1. ZrO$_{2}$($\bar{1}$11) (monoclinic, hydroxylated, bridging OH at 4.5 nm⁻²), F atom (bonded to Zr of the surface; accepting an H bond from O; one of 2 alike) of reacted ClF3 (split into ClF (on O) and 2 × F (on Zr)), θ = 0.75 nm⁻²: r2SCAN+rVV10 (remark: other products may be lower) r(F_ads–Zr_surf) 1.97 Å, d(H···A) of the H-bond accepted from O 2.10 Å, height above the topmost non-hydrogen atom of the adsorbate-free surface 0.3 Å